Computed values

Rb2CdGeSe4 (I-4) was studied in PBEsol, where its electron effective mass equals 0.27 m0. C8H9NSe (P-1) (+1.5% (001) biaxial strain, out-of-plane dimension fixed) was studied in r²SCAN+D3(BJ), where its electron effective mass equals 1.51 m0.